First-principles data

PET-OMat-S (machine-learned potential) predicts that CrTiCN (R3m) (+2% biaxial strain parallel to (0001), zero out-of-plane strain) (remark: not the ground state) has an energy relative to the unstrained cell of 14.27 meV/atom and a mean in-plane stress, positive in tension of 12.10 GPa.
r2SCAN+D3(BJ) predicts that tetragonal BiOI (P4/nmm) (-0.8% biaxial strain in the (001) plane) has an energy relative to the unstrained cell of 1.447 meV/atom and a mean in-plane stress, positive in tension of -1.123 GPa.
PET-MAD-S 1.6 (machine-learned potential) predicts that SnSi$_5$ (C2/m) (+3% biaxial strain parallel to (100)) has an energy relative to the unstrained cell of 19.19 meV/atom and a mean in-plane stress, positive in tension of 4.507 GPa.
DFT-PBEsol predicts that Cd4HgTe5 (I-4) (+2% biaxial strain in the (001) plane) has an energy relative to the unstrained cell of 3.283 meV/atom and a mean in-plane stress, positive in tension of 0.758 GPa.
DFT-PBEsol gives a nanosheet of ScTeCl (+2% in-plane biaxial strain) an energy relative to the unstrained cell of 5.252 meV/atom and a mean in-plane stress, positive in tension of 0.975 N/m.
GFN1-xTB (tight binding) predicts that Ga$_6$N$_5$P (P3m1) (+3% biaxial strain parallel to (0001)) has an energy relative to the unstrained cell of 13.43 meV/atom and a mean in-plane stress, positive in tension of 4.690 GPa.
DFT (r2SCAN) predicts that Al3GaAs4 (P-43m) (+1.5% biaxial strain in the (111) plane) (remark: doubtful: it includes the strain energy of another functional's geometry) has an energy relative to the unstrained cell of 13.42 meV/atom.
r2SCAN+D3(BJ) gives TaNbW2S8 (P1) (-1% biaxial strain in the (100) plane) an energy relative to the unstrained cell of 3.640 meV/atom and a mean in-plane stress, positive in tension of -3.054 GPa.
PET-OMat-S (machine-learned potential) gives h-BN-type magnesium oxide (-0.8% biaxial strain parallel to (11-20)) an energy relative to the unstrained cell of 0.823 meV/atom and a mean in-plane stress, positive in tension of -1.452 GPa.
GFN1-xTB (tight binding) predicts that NbTi$_3$C$_4$ (Pmmm) (+2.4% biaxial strain parallel to (001)) has an energy relative to the unstrained cell of 16.26 meV/atom and a mean in-plane stress, positive in tension of 11.08 GPa.
rigid-ion Morse (force field) gives Zn2SnGeO6 (R3) (+0.75% biaxial strain in the (0001) plane) an energy relative to the unstrained cell of 1.401 meV/atom and a mean in-plane stress, positive in tension of 2.905 GPa.
DFT-PBE gives Cs2RbBiF6 (Fm-3m) (+1.6% biaxial strain in the (001) plane) an energy relative to the unstrained cell of 2.042 meV/atom and a mean in-plane stress, positive in tension of 0.884 GPa.
DFT-PBE gives ordered Sn$_{0.5}$Si$_{0.5}$O$_2$ (P2) (-2% biaxial strain parallel to (001)) an energy relative to the unstrained cell of 1.988 meV/atom and a mean in-plane stress, positive in tension of -1.074 GPa.
DFT (LDA) gives ordered Ta$_{0.5}$Nb$_{0.5}$P (Imm2) (+1% biaxial strain parallel to (010)) an energy relative to the unstrained cell of 3.159 meV/atom and a mean in-plane stress, positive in tension of 3.272 GPa.
PET-OMAD-S (machine-learned potential) predicts that 2H-silicon carbide (-0.8% biaxial strain parallel to (10-10)) has an energy relative to the unstrained cell of 2.312 meV/atom and a mean in-plane stress, positive in tension of -4.498 GPa.
DFT (LDA) predicts that 2H graphite (carbon) (+1% biaxial strain parallel to (0001)) has an energy relative to the unstrained cell of 6.785 meV/atom and a mean in-plane stress, positive in tension of 12.54 GPa.
PET-OMAD-S+D3(BJ) (machine-learned potential) predicts that ordered In$_{1.5}$Ga$_{0.5}$S$_3$ (R3) (+1.5% axial strain in the [11-20] direction) has an energy relative to the unstrained cell of 1.250 meV/atom and a uniaxial stress, positive in tension of 1.310 GPa.
r2SCAN+D3(BJ)-ATM gives Al$_2$NP (R3m) (uniaxial ε_[1-100] = +1.6%, ε$_⊥$ = 0) an energy relative to the unstrained cell of 2.523 meV/atom and a uniaxial stress, positive in tension of 3.358 GPa.
PET-OMat-S (machine-learned potential) predicts that SrCaTiSnO$_6$ (I-4) (-1% biaxial strain parallel to (100)) has an energy relative to the unstrained cell of 2.467 meV/atom and a mean in-plane stress, positive in tension of -3.171 GPa.
DFT-PBEsol gives Y2Sc5GaN8 (P4/mmm) (-2% biaxial strain in the (001) plane) an energy relative to the unstrained cell of 12.57 meV/atom and a mean in-plane stress, positive in tension of -8.934 GPa.
PET-OMAD-S (machine-learned potential) gives Co$_3$NiSi$_8$ (R-3m) (-2% axial strain in the [1-100] direction) an energy relative to the unstrained cell of 3.573 meV/atom and a uniaxial stress, positive in tension of -4.492 GPa.
rigid-ion Morse (force field) predicts that Ba$_2$ZrTiO$_6$ (P4/mmm) (+1.5% axial strain in the [001] direction) (remark: doubtful) has an energy relative to the unstrained cell of 2.314 meV/atom and a uniaxial stress, positive in tension of 3.471 GPa.
GFN1-xTB (tight binding) predicts that CoNi$_4$Si$_{10}$ (R-3m) (uniaxial ε_[0001] = +2%, ε$_⊥$ = 0) has an energy relative to the unstrained cell of 2.205 meV/atom and a uniaxial stress, positive in tension of 1.971 GPa.
DFT (r2SCAN) predicts that Na$_2$TeO$_3$ (sodium tellurite) (Pma2) (-0.75% axial strain in the [100] direction) (remark: doubtful: it includes the strain energy of another functional's geometry) has an energy relative to the unstrained cell of -0.347 meV/atom.
rigid-ion Morse (force field) predicts that CaZnO$_2$ (P-4m2) (+1.5% biaxial strain parallel to (001), zero out-of-plane strain) (remark: doubtful: it relaxed to a cell whose proportions differ from the given one's by over 8%) has an energy relative to the unstrained cell of 6.789 meV/atom and a mean in-plane stress, positive in tension of 5.504 GPa.
CHGNet 0.3.0 (machine-learned potential) gives zinc-blende InP (F-43m) (+2% biaxial strain in the (001) plane) an energy relative to the unstrained cell of 2.079 meV/atom and a mean in-plane stress, positive in tension of 0.606 GPa.
PBEsol+D3 predicts that Zn$_6$SeS$_2$Te$_3$ (P31m) (+1.6% biaxial strain parallel to (0001)) has an energy relative to the unstrained cell of 4.182 meV/atom and a mean in-plane stress, positive in tension of 1.687 GPa.
GFN1-xTB (tight binding) gives a sheet of HfPt3Se8 (+2.4% biaxial strain in its plane) an energy relative to the unstrained cell of 9.178 meV/atom and a mean in-plane stress, positive in tension of 1.466 N/m.
DFT-PBE gives CaBe$_2$CS (P3m1) (+2.4% biaxial strain parallel to (0001)) an energy relative to the unstrained cell of 9.549 meV/atom and a mean in-plane stress, positive in tension of 4.770 GPa.
rigid-ion Morse (force field) gives GeSi3O8 (P-4) (+2% uniaxial strain along [100]) (remark: doubtful) an energy relative to the unstrained cell of 2.826 meV/atom and a uniaxial stress, positive in tension of 2.524 GPa.
DFT-PBEsol gives SrPt$_2$As$_2$ (P4/nmm) (-2.4% biaxial strain parallel to (100), zero out-of-plane strain) (remark: doubtful) an energy relative to the unstrained cell of 20.38 meV/atom.
CHGNet 0.3.0 (machine-learned potential) predicts that ScGa$_2$AlO$_6$ (R3) (-2% biaxial strain parallel to (0001)) has an energy relative to the unstrained cell of 9.827 meV/atom and a mean in-plane stress, positive in tension of -7.904 GPa.